{"formula": "wurtzite ZnO", "sg": "P63mc, hexagonal", "case": "Ga substitutional on Zn neighboring a Zn monovacancy, charge 0, spin 1/2, about C1 symmetry, nucleus: Zn with 4 O at 1.92 to 2.01 Å, 2.01 Å from the atom with the most spin", "xc": "HSE", "quadrupole coupling constant of ⁶⁷Zn [MHz]": 17.0, "η": 0.28, "spin-up minus spin-down electron count in the atom's Voronoi cell [electrons]": 0.008, "PAW-sphere s spin population of the atom [electrons]": -0.004, "l = 1 component of the spin population in the atom's PAW sphere [electrons]": -0.007, "d-orbital spin population in the atom's PAW sphere [electrons]": 0.019}
{"formula": "InGaZnO4", "sg": "P2/m", "case": "Ir on Ga's site, Ga and Zn ordered in rows, charge +3, spin 1/2, about Cs symmetry, nucleus: Zn with 4 O at 1.92 to 2.22 Å, 3.46 Å from the atom with the most spin, mean of 2 alike", "xc": "HSE", "quadrupole coupling constant of ⁶⁷Zn [MHz]": 36.7, "η": 0.13, "spin-up minus spin-down electron count in the atom's Voronoi cell [electrons]": -0.001, "l = 1 component of the spin population in the atom's PAW sphere [electrons]": -0.001}